formula; symmetry; case; method; ionization potential [eV]; experiment
HfSSe; C2/m, No. 12; 2D sheet, 2-layer slab; r2SCAN+rVV10; 6.17; -
bridgmanite (MgSiO3); Pnma; (001) surface, 9.5 Å film; DFT (LDA); 6.99; -
ZnSe; P4/nmm, No. 129; 2D sheet, 1-layer-thick film; PBE+D3; 5.87; ZnSe (phase not stated): ionisation energy 6.82 eV (photothreshold)
(100)-oriented ordered Zr₀.₅Ti₀.₅O₂ surface; C2/m, No. 12; 15.6 Å slab; DFT-PBE; 6.08; -